| formula | symmetry | system | functional | theoretical band gap [eV] |
|---|---|---|---|---|
| PtRh4Ta5 | No. 123 | (1 1 0) slab, film 8.0 angstroms in thickness | DFT-HSE06 | 0.0 |
| ordered InP0.6Sb0.4 | No. 5 | (1 0 0) slab, film 9.7 angstroms in thickness | DFT-HSE06 | 1.5 |